YScCu (P4/nmm), (101) surface, 11.1 Å film | PBEsol | calculated band gap 0.0 eV